Q: What does HSE06-D3(BJ)//r²SCAN+rVV10 with a CCSD(T) cluster correction give for the etch step (*O)2SiF2 + HF(g) + NH3(g) → (*O)SiF3 + *OH + NH3(g) (HF breaking the Si-O back bond, with NH3 as the proton's relay; once the site has reacted with 2 HF) on bare α-quartz SiO2(0001) reconstructed into surface Si–O–Si bridges (1.44 nm² cell) (remark: r2SCAN+rVV10 missed its lab check on barriers; a barrierless path may exist; a higher saddle may lie on the way; the saddle covers only a later part of the step)?
A: The activation energy Ea referenced to the path's starting point is 0.34 eV and the TS energy relative to isolated reactants is -0.82 eV.

Task: estimate the HSE06-D3(BJ)//r²SCAN+rVV10 result for the reaction Ga(CH3)2* + H* → GaCH3* + CH4(g) (elimination from an adsorbed fragment; the group's CH3 leaves with the other site's H) at two bonded surface atoms (Ge-Ga(CH3)2 and Ge-H) on otherwise H-covered Ge(110) (1.36 nm² cell) (remark: not checked against measurements).
Answer: Ea 1.91 eV and reverse barrier from the adsorbed products 1.45 eV